Calculated properties

Within r²SCAN, the Oᵢ defect in IrSi (Pnma, #62) (most stable site, O next to 1 Si and 3 Ir) is found to have a net Bader charge of oxygen of -1.28 e and a V_Bader(O) of 9.4 Å³.
Within HSE06, the N_P-V_P complex in zincblende GaP (F4̄3m, #216) (in its lowest form at each charge) (remark: not checked against measurements) is found to have a (3+/1+) charge transition level above the VBM of 0.23 eV, a pressure coefficient of ε(+3/+1) − E_V of -85 meV/GPa and a pressure dependence of the (+3/+1) level depth below E_C, d(E_C − E_T)/dP of 65 meV/GPa.
the gas-phase dissociative ionization e⁻ + OSiMe3 → Si(O)Me2⁺ + CH3 + 2 e⁻ (parent molecule: trimethylsiloxyl radical) was studied in ωB97M-V//ωB97X-D3(BJ) (remark: not checked against measurements), where its thermodynamic energy threshold E_thr at 0 K equals 10.49 eV.
Within transition-state theory on r2SCAN+rVV10, the reaction GeH2(g) + H* → GeH3* (insertion in a surface bond) at a surface Si atom that is rebonded to a step on H-covered Si(001)-2×1 with rebonded SB steps (4.73 nm² cell) (remark: not checked against measurements) is found to have a log₁₀ of the first-order rate constant for reaction from the adsorbed state, in s⁻¹, at 400 °C of 11.3, a log₁₀ of the first-order rate constant for reaction from the adsorbed state, in s⁻¹, at 600 °C of 11.6, a log₁₀ of the first-order rate constant for reaction from the adsorbed state, in s⁻¹, at 800 °C of 11.8 and a log₁₀ of the first-order rate constant for reaction from the adsorbed state, in s⁻¹, at 1000 °C of 12.0.
CH2CHNH2 adsorbed on Si-terminated NiSi2(111) was studied in r2SCAN+rVV10//rev-vdW-DF2 (remark: the same calculation in rev-vdW-DF2 missed its lab check on binding energies), where its ΔG of adsorption at 200 °C and a pressure of 10 Pa, harmonic adsorbate model equals 0.20 eV, its ΔG of adsorption at 300 °C and a pressure of 10 Pa, harmonic adsorbate model equals 0.49 eV and its ΔG of adsorption at 400 °C and a pressure of 10 Pa, harmonic adsorbate model equals 0.79 eV.
an O vacancy with added 2 H near the interface of amorphous SiO2 on amorphous InGaZnO4 (5.6 Å into the amorphous SiO2 from interface 1) was studied in HISS (remark: one site in one model; a metastable level in HSE06; the passivant doesn't stay bonded at the defect; the same calculation in HSE06 missed its lab check), where its +3/+2 CTL referenced to the VBM of amorphous InGaZnO₄ equals 1.50 eV.
Within transition-state theory on r2SCAN+rVV10, the reaction HfCp2Cl2 → Hf(C5H5)2Cl* + Cl* (HfCp2Cl2 = dichlorobis(cyclopentadienyl)hafnium) at a full inhibitor layer of butanethiol (bound by BuSH → C4H9S* + ½ H2; 6.1 per nm²), less one molecule per cell, on bare copper(111) (1.48 nm² cell, gas at 10 Pa) (remark: not checked against measurements; a product has no bond to the surface, and might desorb; a surface atom is drawn up, over an unknown barrier; an unconfirmed saddle; its electronic state is in doubt; the inhibitors move aside, over an unknown barrier; the product can fall back, so it assumes a further step that takes 1 s; with estimated vibrations) is found to have a log10 of the net turnover frequency in s⁻¹ at 150 °C, neglecting competing reactions of -27.0, a log10 of the net turnover frequency in s⁻¹ at 250 °C, neglecting competing reactions of -24.4 and a log10 of the net turnover frequency in s⁻¹ at 350 °C, neglecting competing reactions of -22.6.
Within RPBE//r2SCAN+rVV10, the reaction Zr* + 4 F* + 2 SiBr4(g) → Zr vacancy + ZrF2Br2(g) + 2 SiFBr3(g) at a top Zr atom (originally bonded to 6 F) on ZrF₄(100) in the β phase (1.54 nm² cell) (remark: r2SCAN+rVV10 missed its lab check on which materials etch) is found to have an overall reaction energy, normalized per atom removed of 0.20 eV.
The Ru_Nb defect in ferroelectric LiNbO₃ (R3c, #161) was studied in HSE06 (remark: less sure for a partly filled d or f shell; the host's gap is unsure), where its (3+/2+) charge transition level above the VBM equals 0.82 eV, its (3+/2+) charge transition level below the CBM equals 4.41 eV, its (2+/1+) charge transition level above the VBM equals 1.16 eV, its (2+/1+) charge transition level below the CBM equals 4.07 eV, its (1+/0) charge transition level above the VBM equals 1.48 eV and its (1+/0) charge transition level below the CBM equals 3.75 eV.
Within B3LYP-D4/C-PCM with no outer waters, the aqueous species VO(C₂H₅NO₂)(OH)₂(H₂O)₂⁺ (distorted octahedral, singlet, ligand bound by 1 carboxyl O, protonated at amine N; ligand, in any protonation state: glycinate) is found to have a bond length r(O-H) at the H bearing the most positive charge of 0.971 Å, a vibrational zero-point energy of 427.9 kJ/mol and a vanadium coordination number (CN) of 6.
The reaction HfCl4 → HfCl3* + Cl* at a full inhibitor layer of butanethiol (bound by BuSH → C4H9S* + ½ H2; 6.1 per nm²), less one molecule per cell, on bare Co(0001) (1.47 nm² cell) was studied in optB88-vdW//r2SCAN+rVV10 (remark: not checked against measurements), where its reaction energy with the products still adsorbed, referenced to the separated reactants equals -0.29 eV.
A Zn atom (neighbours O at 1.95, 2.00, 2.05 and 2.07 Å; nearest metal Zn at 2.74 Å; 3.98 Å from the defect) at an O vacancy (charge +1; the missing O was bonded to 4 Zn; nearest metals Zn at 1.8 Å, Zn at 2.1 Å, Zn at 2.3 Å, Zn at 2.5 Å and Zn at 3.4 Å) in amorphous Ga-Zn mixed oxide with a molar Ga-to-Zn ratio of 1:5 was studied in HSE06 on r2SCAN geometries (remark: a learned potential made the glass; this form is never the stable one in HSE06), where its s-like net spin within the atom's PAW radius equals 0.003 electrons, its p-electron spin moment of the atom within its PAW sphere equals 0.002 electrons and its d component of the site-projected spin magnetisation (PAW sphere) equals 0.001 electrons.
Within HISS + transition-state theory with r2SCAN prefactors, oxygen vacancy (V_O) in amorphous indium gallium zinc oxide with In:Ga:Zn = 3:1:1 (168-atom sample no. 7) (remark: a learned potential made the glass; not checked against measurements; corrected for the glass's own relaxation) is found to have a log10 of the defect diffusivity in cm²/s, charge +2, 100 °C of -16.2, a log10 of the defect diffusivity in cm²/s, charge +2, 200 °C of -13.0, a log10 of the defect diffusivity in cm²/s, charge +2, 300 °C of -10.9 and a log10 of the defect diffusivity in cm²/s, charge +2, 400 °C of -9.4.
Hf replacing Al at the 180° (112̄0) DW in wurtzite-phase AlN (the armchair inversion boundary, charge +1, one defect per 107 Å² of wall, wall moving held flat) was studied in PBEsol on r2SCAN+rVV10 geometries (remark: not checked against measurements), where its energy barrier for moving the defect-free domain wall over the same wall area equals 1.873 eV.
The reaction CH3O3S* + H2 → MeSO3H + H* at a full inhibitor layer of methanesulfonic acid (bound by MeSO3H → CH3SO3* + ½ H2; 5.7 per nm²) on bare Ru(0001) (1.57 nm² cell) was studied in r2SCAN+rVV10 (remark: the reference surface relaxed to a lower form), where its H–O separation at the saddle point for the bond that forms equals 1.24 Å, its interatomic H–H distance at the TS for a bond that breaks equals 1.07 Å, its smallest of the 3 scissile oxygen–ruthenium bond distances at the transition state equals 2.16 Å, its longest oxygen–ruthenium distance in the transition state among the 3 such bonds broken in the reaction equals 3.18 Å, its lower bound on the imaginary frequency of the transition state equals 881 1/cm and its ZPE contribution to the energy of the transition state measured from the separated reactants equals 0.04 eV.
Within r2SCAN+rVV10, the reaction Si-O + NH3 → Si-NH2 + H-O of one molecule with one Si-O bond in methyl-terminated OSG (SiCOH) with Me/Si ≈ 0.33 (Si₃₀C₁₀O₅₅H₃₀ cell) (at the bond with the lowest transition state found) (remark: barely checked against measurements; the glass is a bond-switching model; probably about 0.2 eV too low, to judge by coupled cluster on molecules) is found to have a barrier height from the molecule's lowest-energy configuration adjacent to the bond of 0.98 eV.
cyclo[CH₂CH₂CHCHCH]* on Ir(111) was studied in rev-vdW-DF2, where its nearest-neighbour C_ads–Ir_surf distance equals 2.14 Å and its longest C–C bond in the adsorbed species equals 1.55 Å.
the gas-phase ion-pair formation e⁻ + InCl(NMe2)2 → In(NMe2)2⁺ + Cl⁻ + e⁻ was studied in B2GP-PLYP-D3(BJ)//ωB97X-D3(BJ) (remark: not checked against measurements; a ground state's spin is unsure), where its thermodynamic energy threshold E_thr at 0 K equals 6.80 eV.
Within HSE06-D3(BJ)//r2SCAN+rVV10 with a ωB97M-V cluster correction, the etch step (*O)2SiF2 + CF4(g) → (*O)SiF3 + *OCF3 (CF4 breaking the Si-O back bond; once the site has reacted with 1 HF) on (101) surface of α-cristobalite SiO₂ with 4.9 fluorine atoms per square nanometer (1.63 nm² cell) (remark: not checked against measurements) is found to have an adsorption energy of the pre-reaction complex (negative if exothermic) of -0.17 eV and a reaction energy ΔE_r (product relative to isolated reactants) of 0.65 eV.
Within r2SCAN+rVV10, a supported Ir_3 cluster on a single layer of WSe₂ (lowest form found, unreacted with the surface) (remark: this method missed its lab check; rests on an intact structure that is metastable against reacting with the surface) is found to have an energy to remove one atom from the cluster as an isolated adatom of 2.41 eV.
the reaction of adsorbed Si₂H₆ with adsorbed F to give adsorbed SiH₃SiH₂ and adsorbed HF on Mo(110) pre-covered with 10.7 F atoms per nm² (1.12 nm² cell) was studied in optB88-vdW//rev-vdW-DF2 (remark: the same calculation in rev-vdW-DF2 missed its lab check on clean surfaces' barriers; the layer rearranges into a higher form than its reference, and a lower one may exist; an adsorbed state may be short-lived; it may split as it lands; the layer has a lower arrangement that the search missed; a lower minimum lies just before the saddle), where its activation energy E_a (reference: reactants adsorbed separately) equals 1.08 eV.
nitrogen incorporated in place of oxygen in an amorphous In-Ga-O network (In-to-Ga ratio of 1 to 2) (mean over sites) was studied in HSE06 (remark: a learned potential made the glass; not checked against measurements, and a related check on crystals missed; a single hole may be bound too weakly), where its (1+/0) charge transition level below the CBM equals 0.94 eV, its (0/1-) charge transition level below the CBM equals 1.15 eV, its (1+/0) charge transition level above the VBM equals 1.98 eV and its (0/1-) charge transition level above the VBM equals 1.76 eV.
Within r2SCAN+rVV10, t-phase Hf₀.₅Zr₀.₅O₂ (space group P42/nmc) with 6.25 cation% Ga and 6.25 cation% Ta (stress-free, one quasi-random Hf14Zr14Ga2Ta2O64 cell) (remark: not checked against measurements) is found to have a calculated VBM–CBM gap (counting any defect levels) of 4.26 eV.
Within B2GP-PLYP-D3(BJ)//ωB97X-D3(BJ), the gas-phase dissociative electron attachment e⁻ + Ta(NEtMe)2 → Ta(NEtMe) + NEtMe⁻ (remark: not checked against measurements; spin-contaminated) is found to have a thermodynamic energy threshold E_thr at 0 K of 3.55 eV.